DFT results

- SrC2 (No. 2), initial space group P-1, form 2: r2SCAN meta-GGA (remark: doubtful: it includes the strain energy of another functional's geometry) energy relative to the P-1 (form 1) structure 0.020 meV/atom